Simulation summary

r2SCAN with spin–orbit coupling run on CdBeS2 (cadmium beryllium sulfide) in No. 115, n-type carriers finished: Seebeck coefficient α for a doping density of 1e+18/cm³ at 600 K = -410 μV K⁻¹, Seebeck coefficient α for a doping density of 1e+19/cm³ at 600 K = -219 μV K⁻¹, Seebeck coefficient α for a doping density of 1e+20/cm³ at 600 K = -75 μV K⁻¹
r²SCAN run on Ba2HfTiO6 in P4mm finished: phonon free energy Fph(50 K) = 56 meV/atom, phonon free energy Fph(100 K) = 54 meV/atom, phonon free energy Fph(200 K) = 42 meV/atom, phonon free energy Fph(298 K) = 22 meV/atom, phonon free energy Fph(600 K) = -77 meV/atom, phonon free energy Fph(1000 K) = -266 meV/atom
r2SCAN+U run on In3MoO7 (indium molybdenum oxide) in No. 4 finished: calculated direct gap Eg^dir = 1.58 eV
r²SCAN run on WAl12 in Im-3 finished: TCR at room temperature = 0.40 % per K, 77 K resistivity = 2.3 μΩ-cm, 300 K resistivity of a 8 nm line along the most conductive of the three axes = 52 μΩ-cm, current-weighted MFP at room temperature = 11 nm, τ_Drude (300 K) = 15 fs, carrier thermal conductivity at room temperature according to the Wiedemann–Franz law = 31 W/mK
r²SCAN run on Sr2PtO3 (strontium platinum oxide) in No. 71 (remark: has imaginary modes) finished: lowest phonon frequency ω_min (imaginary shown as negative) = -172 1/cm, phonon cutoff frequency = 852 1/cm, highest Γ-point LO phonon wavenumber = 762 1/cm
r2SCAN+U run on Mg3Mn2O8 (magnesium manganese oxide) in No. 64, at 300 K finished: median free path ℓ of the phonons that carry heat = 39 nm, median group velocity vg of the heat carriers = 4.0 km/s, median relaxation time of heat-carrying phonons = 10 ps
r2SCAN with spin–orbit coupling run on IrSb2 in P21/c (remark: The undoped crystal's own electrons and holes change the coefficient by 10 μV/K or more up to 10¹⁸ per cm³ at 600 K and up to 10¹⁹ at 900 K, and the second set's often at heavier doping and lower temperature too. Those values hang on the gap, and on giving electrons and holes the same relaxation time. HSE06 gives these bands a gap of 0.81 eV) finished: intrinsic conductivity per unit relaxation time (σ/τ) along the best-conducting principal axis at room temperature = 7.8e-05 ×10¹⁸ per Ω m s, intrinsic conductivity per unit relaxation time (σ/τ) along the best-conducting principal axis at T = 600 K = 0.076 ×10¹⁸ per Ω m s, intrinsic conductivity per unit relaxation time (σ/τ) along the best-conducting principal axis at T = 900 K = 0.89 ×10¹⁸ per Ω m s, second-largest principal value of intrinsic σ/τ at room temperature = 5.3e-05 ×10¹⁸ per Ω m s, second-largest principal value of intrinsic σ/τ at 600 K = 0.050 ×10¹⁸ per Ω m s, second-largest principal value of intrinsic σ/τ at 900 K = 0.62 ×10¹⁸ per Ω m s
r²SCAN run on SrCaZnN2 (strontium calcium zinc nitride) in No. 107 finished: maximum TSM electromechanical coupling k² = 1.3 %, maximum effective transverse piezoelectric coefficient e31,f = 0.49 C m⁻², largest piezoelectric energy harvesting (PEH) figure of merit = 1.8 GPa
r2SCAN+rVV10 run on Al2Se3 (aluminum selenide) in No. 156 finished: Al RMS displacement per axis at 0 K = 0.054 Å, Se RMS displacement per axis at 0 K = 0.043 Å
r2SCAN with spin–orbit coupling run on GaTaO4 (gallium tantalum oxide) in No. 12, p-type carriers (remark: The holes are so heavy that they may hop rather than move in bands, which the calculation assumes) finished: Seebeck coefficient α for a doping density of 1e+18/cm³ at 600 K = 861 μV K⁻¹, Seebeck coefficient α for a doping density of 1e+19/cm³ at 600 K = 663 μV K⁻¹, Seebeck coefficient α for a doping density of 1e+20/cm³ at 600 K = 465 μV K⁻¹, Seebeck coefficient α for a doping density of 1e+21/cm³ at 600 K = 266 μV K⁻¹
r2SCAN with spin–orbit coupling run on K3AuSe2 in R-3c, holes (remark: The holes are so heavy that they may hop rather than move in bands, which the calculation assumes) finished: Seebeck coefficient α for a doping density of 1e+18/cm³ at room temperature = 727 μV K⁻¹, Seebeck coefficient α for a doping density of 1e+19/cm³ at room temperature = 529 μV K⁻¹, Seebeck coefficient α for a doping density of 1e+20/cm³ at room temperature = 330 μV K⁻¹, Seebeck coefficient α for a doping density of 1e+21/cm³ at room temperature = 131 μV K⁻¹
r²SCAN run on MgHgS2 (magnesium mercury sulfide) in No. 8 finished: elastic constant C11 = 92.8 GPa, elastic constant C12 = 40.0 GPa, elastic constant C13 = 44.1 GPa, elastic constant C22 = 89.2 GPa, elastic constant C23 = 49.5 GPa, elastic constant C33 = 79.3 GPa
PBEsol with spin–orbit coupling run on C15 HfMo2 finished: electron-phonon interaction constant λel-ph = 0.28, Σλ_ν/λ for the three lowest phonon branches (ν = 1–3) = 19 %, SC transition temperature (Tc) = 0.00 K, anisotropic superconducting transition temperature = 0.00 K, electronic heat capacity coefficient renormalised by electron-phonon coupling = 4.5 mJ/(K² mol of formula units), sum of the spin-up and spin-down DOS at the Fermi energy = 0.50 per eV per atom; vs experimental value: HfMo2 (hP24 (Ni2Mn type), P63/mmc): superconducting temperature = 0.05 K
r2SCAN+U run on double perovskite Sr2NiUO6 (remark: without LO-TO splitting) finished: highest Γ-point phonon frequency = 739 1/cm
r2SCAN and r2SCAN+rVV10 run on Cu3TaTe3Se in No. 160 finished: ordinary refractive index = 2.916, index of refraction for c-polarized light = 2.829
r²SCAN run on GaPSeS3 in No. 1, at 300 K finished: cubic anharmonicity of the forces at classical thermal amplitudes as a percentage of the harmonic term = 16, percent 4-phonon contribution to τ⁻¹ of heat-carrying phonons = 13, coherences' conductivity κC as a percentage of total lattice thermal conductivity = 1
r²SCAN run on ScCu4Si2 (scandium copper silicide) in No. 136 finished: TCR at room temperature = 0.38 % per K, 77 K resistivity = 3.3 μΩ-cm, 300 K resistivity of a 8 nm line along the most conductive of the three axes = 25 μΩ-cm, current-weighted MFP at room temperature = 7.4 nm, τ_Drude (300 K) = 13 fs, carrier thermal conductivity at room temperature according to the Wiedemann–Franz law = 30 W/mK
r2SCAN+U run on Ca6Ni5O15 in P21 finished: hull distance = 30 meV/atom, ρ_calc = 4.34 g/cc
r²SCAN run on Be3P2 (beryllium phosphide) in No. 137, at 300 K finished: a-axis lattice thermal conductivity = 20 W/mK, b-axis lattice thermal conductivity = 20 W/mK, LTC along the c-axis = 15 W/mK
r²SCAN run on LiCu2AsS4 in I-42m (remark: without LO-TO splitting) finished: highest Γ-point phonon frequency = 371 1/cm
r²SCAN run on RbSF5 in No. 62 finished: specific heat cv at 298 K = 0.674 J g⁻¹ K⁻¹
r²SCAN run on Sb8Se9S3 in P-1, S 2p core level, reference: 2H-TaS2, in space group 194 finished: binding energy with respect to the top of the valence band = 160.81 eV, BE shift = 0.00 eV, ΔBE (initial-state contribution) = 0.03 eV, final-state contribution to the CLS = -0.03 eV
HSE06 with spin–orbit coupling run on Ta2PdS6 (tantalum palladium sulfide) in No. 12 finished: thermopower S (undoped, T = 300 K) = 90 μV K⁻¹, thermopower S (undoped, T = 600 K) = 50 μV K⁻¹, thermopower S (undoped, T = 900 K) = 33 μV K⁻¹
r2SCAN with spin–orbit coupling run on ReGaSi (rhenium gallium silicide) in No. 129, p-type carriers (remark: The undoped crystal's own electrons and holes change the coefficient by 10 μV/K or more up to 10¹⁸ per cm³ at 300 K, up to 10¹⁹ at 600 K and up to 10²⁰ at 900 K, and the second set's often at heavier doping and lower temperature too. Those values hang on the gap, and on giving electrons and holes the same relaxation time. HSE06 gives these bands a gap of 0.63 eV) finished: Seebeck coefficient α for a doping density of 1e+18/cm³ at 600 K = 63 μV K⁻¹, Seebeck coefficient α for a doping density of 1e+19/cm³ at 600 K = 221 μV K⁻¹, Seebeck coefficient α for a doping density of 1e+20/cm³ at 600 K = 158 μV K⁻¹, Seebeck coefficient α for a doping density of 1e+21/cm³ at 600 K = 41 μV K⁻¹
r²SCAN run on L12 FePt3 in Pm-3m, at 300 K finished: wavenumber below which vibrational modes carry 50% of the heat current = 64 1/cm, wavenumber below which vibrational modes carry 90% of the heat current = 140 1/cm
HSE06 with spin–orbit coupling run on Ag2HgSnS4 in I-42m, electrons finished: (S²σ/τ)_max at room temperature = 1.4 ×10¹⁰ W/(m K² s), (S²σ/τ)_max at T = 600 K = 3.9 ×10¹⁰ W/(m K² s), (S²σ/τ)_max at T = 900 K = 7.1 ×10¹⁰ W/(m K² s)
r²SCAN run on SrMg5P4 (strontium magnesium phosphide) in No. 164 finished: Fröhlich coupling constant α for electrons = 1.18, stabilisation energy of the electron polaron = 45 meV, m*_pol (electron) = 0.63 m₀, Fröhlich coupling constant α for holes = 1.11, stabilisation energy of the hole polaron = 42 meV, polaron-renormalized hole effective mass = 0.52 m₀
r²SCAN run on anatase-type TaON (remark: signs depend on the cell's orientation) finished: e15 component of the piezoelectric stress tensor = -1.65 C m⁻², e31 component of the piezoelectric stress tensor = -1.66 C m⁻², e33 component of the piezoelectric stress tensor = -1.18 C m⁻²
r²SCAN run on beta-HfB2O5 finished: per cent change in a-axis length for a unit-cell volume change of 1 per cent = 0.39, Δb/b (%) per 1% ΔV/V = 0.27, percent c-axis strain at 1% volumetric strain = 0.33
HSE06 with spin–orbit coupling run on pyrargyrite Ag3SbS3 in No. 161, n-type carriers finished: Seebeck coefficient α for a doping density of 1e+18/cm³ at room temperature = -488 μV K⁻¹, Seebeck coefficient α for a doping density of 1e+19/cm³ at room temperature = -294 μV K⁻¹, Seebeck coefficient α for a doping density of 1e+20/cm³ at room temperature = -130 μV K⁻¹, Seebeck coefficient α for a doping density of 1e+21/cm³ at room temperature = -39 μV K⁻¹
HSE06 with spin–orbit coupling run on Ba2YO3F in P4/nmm, holes finished: Seebeck coefficient α for a doping density of 1e+18/cm³ at 600 K = 754 μV K⁻¹, Seebeck coefficient α for a doping density of 1e+19/cm³ at 600 K = 556 μV K⁻¹, Seebeck coefficient α for a doping density of 1e+20/cm³ at 600 K = 362 μV K⁻¹, Seebeck coefficient α for a doping density of 1e+21/cm³ at 600 K = 191 μV K⁻¹
r²SCAN run on BaSrPdF6 (barium strontium palladium fluoride) in No. 41 finished: high-frequency dielectric constant = 2.47, ε0 − ε∞ = 4.22, n = 1.57, linear birefringence = 0.034, sub-bandgap reflectance = 0.049, high-frequency polarizability α∞ = 11.9 Å³ per formula unit